DFT results

* C28H24Co2N6O12 [P-1]: r2SCAN+rVV10 ΔHf -0.40 eV per atom
* Bi3 Ge1 Pd4 Sr2 [P-4m2]: DFT (r2SCAN) average net Bader charge per Sr atom 1.44 e, average net Bader charge per Pd atom -0.66 e, average net Bader charge per Ge atom -0.12 e, average net Bader charge per Bi atom -0.04 e